DFT results

| Compound | Space group | System | expt. | Method | Remark | Bulk modulus K [GPa] |
|---|---|---|---|---|---|---|
| TiNbSn$_{2}$As$_{2}$ (titanium niobium tin arsenide) | P4mm | - | - | HSE | - | 119 |
| wurtzite mercury telluride | - | - | HgTe (F-43m): bulk modulus = 43.7 GPa (single crystal, 290 K, from measured single-crystal stiffnesses) | r²SCAN | - | 40 |
| HfPdAgAl intermetallic | F-43m | - | - | HSE | - | 146 |
| NdIrSb (neodymium iridium antimonide) | I4$_{1}$md | - | - | SevenNet-l3i5 (machine-learned potential) | - | 99 |
| TiZr$_{2}$C$_{2}$ (titanium zirconium carbide) | Immm | - | - | GGA-PBEsol | - | 173 |
| PbHg3S4 | P-43m | - | - | MACE-MPA-0 (machine-learned potential) | - | 39 |
| Ti$_{2}$MnIr$_{2}$CoAl$_{2}$ | P-4m2 | - | - | GGA-PBEsol | - | 223 |
| Ti$_{5}$AgIn$_{4}$ intermetallic | P4/mmm | - | - | PET-OMat-S (machine-learned potential) | - | 94 |
| cobalt | Fm-3m | - | bulk modulus = 187 GPa (fcc) | GGA-PBEsol | - | 250 |
| MoNi$_{3}$Cu$_{4}$ intermetallic | P-4m2 | - | - | GGA-PBEsol | - | 203 |
| Mn$_{4}$PdFe intermetallic | Amm2 | - | - | MACE-MPA-0 (machine-learned potential) | - | 105 |
| Rb2CdPbTe4 | P4/nbm | - | - | PET-OMat-S (machine-learned potential) | - | 17 |
| Co$_{5}$RuAl$_{6}$ intermetallic | Cmmm | - | - | PET-OMat-S (machine-learned potential) | - | 181 |
| lithium aluminum selenide | Aem2 | - | - | PET-MAD-S 1.6 (machine-learned potential) | - | 37 |
| Mg$_{3}$CdPbSeTe$_{4}$ | Cm | - | - | GGA-PBEsol | - | 36 |
| Ti$_{3}$TaTl$_{2}$C$_{2}$ (titanium tantalum thallium carbide) | P3m1 | - | - | GGA-PBEsol | - | 145 |
| CsNa$_{2}$AsSe$_{4}$ | I-42m | at the lattice parameters of CsNa$_{2}$SbSe$_{4}$ | - | r²SCAN | - | 16 |
| MnNi$_{5}$ intermetallic | Imm2 | - | - | PET-OMat-S (machine-learned potential) | not the ground state | 103 |
| Ag$_{5}$Al$_{4}$ intermetallic | P-1 | - | - | EAM (force field) | - | 102 |
| AuInSn intermetallic | C2/m | - | - | GGA-PBEsol | - | 64 |
| Co2CuAl | P4/mmm | - | - | PET-OMat-S (machine-learned potential) | - | 159 |
| strontium iodide | R-3m | - | - | HSE06+D3 | - | 8 |
| Ba$_{2}$Fe$_{3}$O$_{5}$ (barium iron oxide) | Immm | - | - | SevenNet-0 (machine-learned potential) | - | 94 |
| FePt6Hg | P4/mmm | - | - | SevenNet-l3i5 (machine-learned potential) | - | 235 |